DFT (r2SCAN) run on PtIn2 [Fm-3m] finished: E_f = -0.6 eV atom⁻¹